DFT results

[r²SCAN] Ba3ScO (Pm-3m, No. 221): Poisson's ratio (Voigt–Reuss–Hill average) = 0.310, longitudinal sound speed in the polycrystalline material = 3.106 km s⁻¹, v_t (polycrystal) = 1.630 km s⁻¹, Debye temperature Θ_D from the average sound velocity = 165.9 K
[HSE06] UCd2O5 (C2/c, No. 15), N dopant on an O site (site 2 of 3), 1 out of 20: theoretical E_gap (HOMO-LUMO) = 2.070 eV, total magnetization of the cell = 1 Bohr magnetons, highest spin magnetic moment among all atomic sites = 0.660 Bohr magnetons
[HSE06] CaLa2HfO6 (P2_1/c, No. 14), (010) face, film 11.9 angstroms in thickness: nearest-neighbor distance averaged over all atoms = 2.146 Å, film thickness (nucleus to nucleus) = 10.73 Å, shortest interatomic distance d_min = 1.935 Å
[r²SCAN+rVV10] Hf2NiGeSi (C2/m) (remark: doubtful: it includes the strain energy of another functional's geometry): ΔH_f = -0.9 eV/atom
[LDA] Ti6SnSb2 (P-62m, No. 189), (10-10) face, film 12.4 angstroms in thickness: electron work function = 4.0 eV
[r²SCAN] CaF2 (Fm-3m, No. 225), Ta dopant on a Ca site, 1 out of 8: energy of substitution = 8.7 eV
[PBEsol] TiPd5Sb (P4/mmm, No. 123), neutral vacancy on the Pd sublattice (10-fold site), supercell of 28 atoms: near-Fermi-level density of states (DOS, window half-width ≈ 0.4 eV) = 0.598 states/eV per atom
[DSH] FrNbOBr4 (C2, No. 5), N dopant on an O site, 1 out of 5: theoretical E_gap (HOMO-LUMO) = 2.683 eV, total magnetization of the cell = 1 Bohr magnetons, highest spin magnetic moment among all atomic sites = 0.654 Bohr magnetons